DFT results

## the reaction SiClF* → SiCl* + F* on Co/Si-terminated CoSi2(110)
rev-vdW-DF2 results
F–Si distance in the transition state, breaking bond: 1.96 Å
abs(ν_imag) at the TS, rigid slab: 139 cm⁻¹
Q_ads^TS (Bader, net): -0.47 e
zero-point energy contribution to the forward activation barrier: -0.04 eV